| crystal | system | theory | remark | computed band gap (at the transition state) [eV] |
|---|---|---|---|---|
| polar orthorhombic (Pca21) ZrO2 with Y on 12.5% of the cation sites and Ta on 12.5% of the cation sites | stress-free, one quasi-random Zr24Y4Ta4O64 cell, uniform polarization reversal with the polar and spacer layers swapping roles | HSE06 on r2SCAN+rVV10 geometries | another path to the same state is lower | 5.74 |